| formula | system | theory | remark | result |
|---|---|---|---|---|
| amorphous ZrSiO4 | one Ne atom, at one cell's bottleneck, in a ring of 2 Zr, 4 Si and 6 O atoms, centred 1.61 Å from the nearest atom of the undisturbed glass, closest contact Ne to O 2.32 Å | transition-state theory on r2SCAN+rVV10 | not checked against measurements; a learned potential made the glass; uncertain by an order of magnitude or more; a real film may be far more permeable | base-10 logarithm of the gas permeability of that cell in mol/(m·s·Pa) at 25 °C in the dilute limit -34.8; base-10 logarithm of the gas permeability of that cell in mol/(m·s·Pa) at 200 °C in the dilute limit -27.1; base-10 logarithm of the gas permeability of that cell in mol/(m·s·Pa) at 400 °C in the dilute limit -23.1; base-10 logarithm of the gas permeability of that cell in mol/(m·s·Pa) at 900 °C in the dilute limit -19.2 |
| amorphous-phase HfAl2O5 | one H2 molecule, at one cell's bottleneck, in a ring of 4 Al, 2 Hf and 6 O atoms, centred 1.5 Å from the nearest atom of the undisturbed glass, closest contact H to O 2.08 Å | transition-state theory on r2SCAN+rVV10 | not checked against measurements; a learned potential made the glass; for the intact gas, which may also react with the glass; uncertain by an order of magnitude or more; a real film may be far more permeable | base-10 logarithm of the gas permeability of that cell in mol/(m·s·Pa) at 25 °C in the dilute limit -39.0; base-10 logarithm of the gas permeability of that cell in mol/(m·s·Pa) at 200 °C in the dilute limit -29.5; base-10 logarithm of the gas permeability of that cell in mol/(m·s·Pa) at 400 °C in the dilute limit -24.7 |
| BSG oxide with a 4:15 B-to-Si atomic ratio (simulation cell Si30B8O72) | one N2 molecule, at one cell's bottleneck, in a ring of 6 Si, 2 B and 8 O atoms, centred 2.04 Å from the nearest atom of the undisturbed glass, closest contact N to O 2.47 Å | transition-state theory on r2SCAN+rVV10 | not checked against measurements; the glass is a bond-switching model; may hold only below about 10^5 Pa; uncertain by an order of magnitude or more; a real film may be far more permeable | base-10 logarithm of the gas permeability of that cell in mol/(m·s·Pa) at 25 °C in the dilute limit -33.8 |
| amorphous-phase Sc2O3 | one Kr atom | transition-state theory on r2SCAN+rVV10 | not checked against measurements; a learned potential made the glass; uncertain by an order of magnitude or more; a real film may be far more permeable; in some cells a lower path may be missing, or counted from a lower form of the glass, or one of the path's saddles is unconfirmed, so the barrier may be too low | dilute-gas permeability at 25 °C (log10 of the value in mol/(m s Pa), median of 5 cells) -113.8; dilute-gas permeability at 200 °C (log10 of the value in mol/(m s Pa), median of 5 cells) -77.0; dilute-gas permeability at 400 °C (log10 of the value in mol/(m s Pa), median of 5 cells) -58.4 |